compound, space group, case, theory, result
MnB2SnO6, R-3, "Ga substituting for B, 1 in 8", DFT-HSE06, calculated largest energy gap near the Fermi level 3.503 eV; calculated HOMO-LUMO gap 3.503 eV; total spin magnetic moment of the cell 20 μ_B; maximum spin magnetic moment on a single atom 4.523 μ_B
SbSeO, -, "lead replacing antimony in a sheet, site fraction 1/10", DFT-HSE06, calculated largest energy gap near the Fermi level 1.766 eV; calculated HOMO-LUMO gap 0.000 eV